Simulation summary

crystal	space group	case	method	volume [Å^3/atom]
SnMoS4	Cm	ε_[010] = -0.8%, uniaxial	LDA	18.8
Al3P2As	P3m1	ε_[1-100] = -0.75%, uniaxial	GFN1-xTB (tight binding)	21.4
WMoN2	Pmm2	ε_[010] = +1.5%, uniaxial	SevenNet-l3i5 (machine-learned potential)	10.4
ScCu3In2O6	C2/m	ε_[100] = -2.25%, uniaxial	PBE	13.9